Calculated properties

formula; symmetry; method; remark; result
CdAlSbTe; R3m; r2SCAN meta-GGA; -; "Hill shear modulus 22.48 GPa; Young's modulus E in the Hill approximation 58.27 GPa; elastic stiffness constant C11 80.30 GPa; elastic stiffness constant C12 31.10 GPa; elastic stiffness constant C13 28.33 GPa"
CuGaSn; P4/nmm; PET-MAD-S 1.6 (machine-learned potential); -; "Hill shear modulus 25.01 GPa; Young's modulus E in the Hill approximation 67.35 GPa; elastic stiffness constant C11 107.9 GPa; elastic stiffness constant C12 61.69 GPa; elastic stiffness constant C13 53.16 GPa; elastic stiffness constant C33 106.5 GPa"
ZrAu; P4/nmm; PET-OMAD-S (machine-learned potential); -; "Hill shear modulus 56.78 GPa; Young's modulus E in the Hill approximation 148.9 GPa; elastic stiffness constant C11 172.3 GPa; elastic stiffness constant C12 121.3 GPa; elastic stiffness constant C13 98.42 GPa; elastic stiffness constant C33 201.1 GPa"
ZrIr5P; P4/mmm; PET-MAD-S 1.6 (machine-learned potential); -; "Hill shear modulus 129.3 GPa; Young's modulus E in the Hill approximation 330.7 GPa; elastic stiffness constant C11 401.3 GPa; elastic stiffness constant C12 197.6 GPa; elastic stiffness constant C13 137.1 GPa; elastic stiffness constant C33 495.8 GPa"
RbLi₂SbBr₆; R3̄; PET-MAD-S 1.6 (machine-learned potential); -; "Hill shear modulus 6.57 GPa; Young's modulus E in the Hill approximation 16.98 GPa; elastic stiffness constant C11 28.73 GPa; elastic stiffness constant C12 9.67 GPa; elastic stiffness constant C13 7.28 GPa; elastic stiffness constant C33 19.15 GPa"
Pt₆CdAg₃; Pm; PET-MAD-S 1.6 (machine-learned potential); -; "Hill shear modulus 50.92 GPa; Young's modulus E in the Hill approximation 138.7 GPa; highest Γ-point phonon frequency of the simulation cell 205.9 1/cm; mixing energy relative to Pt₃Ag₂ and Pt₃Cd₂ in the R3̄m structure -8.953 meV/atom; Poisson's ratio (Voigt–Reuss–Hill average) 0.361; polycrystalline P-wave velocity 3.765 km s⁻¹"
Zn2Cl3Br; Pmm2; rVV10; -; "Hill shear modulus 10.15 GPa; Young's modulus E in the Hill approximation 26.34 GPa; Poisson's ratio (Voigt–Reuss–Hill average) 0.297"
TiTaCu2Ge4; P4mm; PET-OMat-S (machine-learned potential); -; "Hill shear modulus 54.82 GPa; Young's modulus E in the Hill approximation 143.8 GPa; elastic stiffness constant C11 170.7 GPa; elastic stiffness constant C12 121.6 GPa; elastic stiffness constant C13 99.93 GPa; elastic stiffness constant C33 165.1 GPa"
VTi₂W₃; P4/mmm; MACE-MPA-0 (machine-learned potential); -; "Hill shear modulus 43.97 GPa; Young's modulus E in the Hill approximation 122.0 GPa; elastic stiffness constant C11 260.4 GPa; elastic stiffness constant C12 150.8 GPa; elastic stiffness constant C13 142.3 GPa; elastic stiffness constant C33 232.1 GPa"
CuAlSn₂O₆; R3; DFT (PBEsol); -; "Hill shear modulus 73.26 GPa; Young's modulus E in the Hill approximation 192.1 GPa; elastic stiffness constant C11 315.5 GPa; elastic stiffness constant C12 154.5 GPa; elastic stiffness constant C13 96.23 GPa; elastic stiffness constant C33 234.9 GPa"
InAsO₄; Cmcm; PET-OMat-S+D3(BJ) (machine-learned potential); -; "Hill shear modulus 43.06 GPa; Young's modulus E in the Hill approximation 109.8 GPa; Poisson's ratio (Voigt–Reuss–Hill average) 0.276; polycrystalline P-wave velocity 5.147 km s⁻¹; polycrystalline shear wave velocity 2.865 km s⁻¹; elastic Debye temperature θD 400.1 K"
Y₂ScAlO₆; R3̄; PET-OMat-S (machine-learned potential); -; "Hill shear modulus 78.75 GPa; Young's modulus E in the Hill approximation 199.5 GPa; elastic stiffness constant C11 313.8 GPa; elastic stiffness constant C12 127.5 GPa; elastic stiffness constant C13 51.93 GPa; elastic stiffness constant C33 229.2 GPa"
Al₇P₂As₂Sb₃; I4̄m2; PET-MAD-S 1.6 (machine-learned potential); -; "Hill shear modulus 35.36 GPa; Young's modulus E in the Hill approximation 89.22 GPa; elastic stiffness constant C11 114.1 GPa; elastic stiffness constant C12 25.41 GPa; elastic stiffness constant C13 46.64 GPa; elastic stiffness constant C33 95.65 GPa"
Cu₃InRh₂O₆; C2/m; DFT (PBEsol); -; "Hill shear modulus 40.14 GPa; Young's modulus E in the Hill approximation 111.4 GPa; highest Γ-point phonon frequency of the simulation cell 690.5 1/cm; mixing energy relative to CuRhO₂ and CuInO₂ in the R3̄m structure 0.070 meV/atom; Poisson's ratio (Voigt–Reuss–Hill average) 0.388; polycrystalline P-wave velocity 5.639 km s⁻¹"
SrInCuS₃; Cmcm; DFT (PBEsol); -; "Hill shear modulus 20.22 GPa; Young's modulus E in the Hill approximation 54.44 GPa; Poisson's ratio (Voigt–Reuss–Hill average) 0.346; polycrystalline P-wave velocity 4.156 km s⁻¹; polycrystalline shear wave velocity 2.017 km s⁻¹"
Al₃PTe₂; I4/mmm; r2SCAN meta-GGA; -; "Hill shear modulus 25.80 GPa; Young's modulus E in the Hill approximation 63.18 GPa; elastic stiffness constant C11 158.7 GPa; elastic stiffness constant C12 20.00 GPa; elastic stiffness constant C13 14.01 GPa; elastic stiffness constant C33 29.84 GPa"
austenite Mn₂NiGa; -; PET-OMat-S (machine-learned potential); doubtful: the cell is unstable against strain in DFT; "Hill shear modulus 57.09 GPa; Young's modulus E in the Hill approximation 152.0 GPa; elastic stiffness constant C11 175.1 GPa; elastic stiffness constant C12 137.7 GPa; elastic stiffness constant C44 115.3 GPa; Poisson's ratio (Voigt–Reuss–Hill average) 0.331"
GaB₃As₃Sb; P3m1; DFT-LDA; -; "Hill shear modulus 75.08 GPa; Young's modulus E in the Hill approximation 183.8 GPa; elastic stiffness constant C11 206.3 GPa; elastic stiffness constant C12 70.19 GPa; elastic stiffness constant C13 39.90 GPa; elastic stiffness constant C33 288.7 GPa"
NaCaCdP; F4̄3m; DFT (PBEsol); -; "Hill shear modulus 21.59 GPa; Young's modulus E in the Hill approximation 54.97 GPa; elastic stiffness constant C11 73.35 GPa; elastic stiffness constant C12 23.84 GPa; elastic stiffness constant C44 19.71 GPa"
CsKAgAs; Ama2; HSE06 hybrid DFT; -; "Hill shear modulus 6.45 GPa; Young's modulus E in the Hill approximation 17.30 GPa; highest Γ-point phonon frequency of the simulation cell 213.4 1/cm; mixing energy relative to Cs₂AgAs and K₂AgAs in the Cmcm structure 21.85 meV/atom; Poisson's ratio (Voigt–Reuss–Hill average) 0.341; polycrystalline P-wave velocity 2.503 km s⁻¹"
WV₂Ru₅; Fmm2; PET-OMAD-S (machine-learned potential); -; "Hill shear modulus 99.69 GPa; Young's modulus E in the Hill approximation 267.1 GPa; Poisson's ratio (Voigt–Reuss–Hill average) 0.340; polycrystalline P-wave velocity 5.831 km s⁻¹; polycrystalline shear wave velocity 2.873 km s⁻¹; elastic Debye temperature θD 402.4 K"
BeZn₃S₄; I4̄2m; PET-OMAD-S (machine-learned potential); -; "Hill shear modulus 39.83 GPa; Young's modulus E in the Hill approximation 102.4 GPa; elastic stiffness constant C11 114.0 GPa; elastic stiffness constant C12 62.91 GPa; elastic stiffness constant C13 62.73 GPa; elastic stiffness constant C33 112.9 GPa"
CaIrGe2; R-3m; MACE-MPA-0 (machine-learned potential); -; "Hill shear modulus 18.81 GPa; Young's modulus E in the Hill approximation 51.92 GPa; elastic stiffness constant C11 146.9 GPa; elastic stiffness constant C12 84.85 GPa; elastic stiffness constant C13 42.03 GPa; elastic stiffness constant C33 76.71 GPa"
Mn5Rh; P-62m; MACE-MPA-0 (machine-learned potential); -; "Hill shear modulus 72.06 GPa; Young's modulus E in the Hill approximation 181.8 GPa; elastic stiffness constant C11 264.4 GPa; elastic stiffness constant C12 102.3 GPa; elastic stiffness constant C13 37.86 GPa; elastic stiffness constant C33 263.4 GPa"
Nb3VW2; P3m1; PET-MAD-S 1.6 (machine-learned potential); -; "Hill shear modulus 43.94 GPa; Young's modulus E in the Hill approximation 120.8 GPa; highest Γ-point phonon frequency of the simulation cell 227.5 1/cm; mixing energy relative to V₂W and Nb₂W in the P3̄m1 structure 20.27 meV/atom; Poisson's ratio (Voigt–Reuss–Hill average) 0.374; polycrystalline P-wave velocity 4.340 km s⁻¹"
Mg₂CdZn₂Se₅; R3m; PET-OMat-S (machine-learned potential); -; "Hill shear modulus 18.40 GPa; Young's modulus E in the Hill approximation 48.93 GPa; elastic stiffness constant C11 73.82 GPa; elastic stiffness constant C12 36.68 GPa; elastic stiffness constant C13 31.33 GPa; elastic stiffness constant C33 85.16 GPa"
Cu₂TeI₆; R3̄; rVV10; -; "Hill shear modulus 8.39 GPa; Young's modulus E in the Hill approximation 22.01 GPa; elastic stiffness constant C11 41.64 GPa; elastic stiffness constant C12 17.38 GPa; elastic stiffness constant C13 10.59 GPa; elastic stiffness constant C33 24.26 GPa"
Al₃NP₂; C222; DFT (PBEsol); -; "Hill shear modulus 57.05 GPa; Young's modulus E in the Hill approximation 146.2 GPa; Poisson's ratio (Voigt–Reuss–Hill average) 0.281; Vickers hardness HV from an empirical formula 8.614 GPa; polycrystalline P-wave velocity 8.427 km s⁻¹; polycrystalline shear wave velocity 4.647 km s⁻¹"
Sr2HfS4; I4/mmm; PET-OMat-S (machine-learned potential); -; "Hill shear modulus 28.72 GPa; Young's modulus E in the Hill approximation 74.48 GPa; elastic stiffness constant C11 124.5 GPa; elastic stiffness constant C12 23.36 GPa; elastic stiffness constant C13 34.79 GPa; elastic stiffness constant C33 114.0 GPa"
MgCuP; F4̄3m; PET-OMAD-S (machine-learned potential); -; "Hill shear modulus 43.03 GPa; Young's modulus E in the Hill approximation 110.8 GPa; elastic stiffness constant C11 139.8 GPa; elastic stiffness constant C12 60.27 GPa; elastic stiffness constant C44 45.37 GPa; Poisson's ratio (Voigt–Reuss–Hill average) 0.287"
MgVRh2; P4/mmm; PET-OMat-S (machine-learned potential); -; "Hill shear modulus 61.70 GPa; Young's modulus E in the Hill approximation 160.4 GPa; elastic stiffness constant C11 225.1 GPa; elastic stiffness constant C12 79.34 GPa; elastic stiffness constant C13 110.6 GPa; elastic stiffness constant C33 159.5 GPa"
Ag₂NaInBr₄; P2/m; DFT (PBEsol); -; "Hill shear modulus 6.90 GPa; Young's modulus E in the Hill approximation 19.34 GPa; Poisson's ratio (Voigt–Reuss–Hill average) 0.402; polycrystalline P-wave velocity 2.820 km s⁻¹; polycrystalline shear wave velocity 1.140 km s⁻¹"